Computed values

Task: estimate the PBEsol result for BeAg2SiTe4 (I-4, #82) (remark: doubtful).
Answer: ε(0) 12

Task: estimate the PBEsol result for Mg2CdZnTe4 (I-4).
Answer: ε(0) 10

Task: estimate the r2SCAN+D3(BJ) result for Ba2SrZn3O6 (C2, #5).
Answer: ε(0) 13

Q: What does r²SCAN give for SrLaAgSe3 (C2/m)?
A: The ε(0) is 16.